Computed values

tetragonal intermetallic LaZn₂Al₂ (No. 123), in the unit cell of SrZn₂Al₂; PBEsol; ρ0λ along c: 24.70 10⁻¹⁶ Ω m²
Li2PtSb (F-43m); LDA; computed energy band gap: 0.0 eV
rhombohedral potassium silver bismuth phosphide K₃Ag₃BiP (No. 160); PBEsol+SOC (remark: doubtful: it includes the strain energy of another functional's geometry); formation energy: -0.2 eV per atom
orthorhombic ScLaO₃ (No. 62), -0.8% equibiaxial strain in (001); PBEsol; static εr: 31 [observed: unstrained ScLaO3 (Pnma): static permittivity = 30 (298 K)]
hexagonal SnZr₄C₂Se (No. 187); MACE-MPA-0 (machine-learned potential); Hill shear modulus: 88.58 GPa; VRH Young's modulus: 221.2 GPa; stiffness matrix element C11: 255.8 GPa; stiffness matrix element C12: 84.15 GPa; stiffness matrix element C13: 93.67 GPa; stiffness matrix element C33: 266.7 GPa
orthorhombic ordered Zr₀.₅Ti₁.₅N (No. 74); r²SCAN (remark: without LO-TO splitting); maximum zone-center phonon frequency (no LO-TO splitting): 626 cm⁻¹
tetragonal cesium beryllium phosphide CsBe₄P₃ (No. 123), 8 GPa; HSE06; volumetric change: -10.83 %
Cs2AgInCl6 double perovskite (Fm-3m); r²SCAN; min. optical phonon freq. at Γ (imag. as negative): 44.80 cm⁻¹
hexagonal intermetallic SrPdAg₄ (No. 187); PET-OMat-S (machine-learned potential); min. optical phonon freq. at Γ (imag. as negative): 55.52 cm⁻¹
orthorhombic intermetallic Ni₆SnPb (No. 65); HSE06; B0: 171 GPa
Nb2Si3C5 (R3m); PET-OMAD-S (machine-learned potential) (remark: without LO-TO splitting); maximum zone-center phonon frequency (no LO-TO splitting): 823 cm⁻¹
monoclinic Al₃GaAs₂PSb (No. 6), +1% equibiaxial strain in (001), other strain components zero; r²SCAN (remark: without LO-TO splitting); maximum zone-center phonon frequency (no LO-TO splitting): 402 cm⁻¹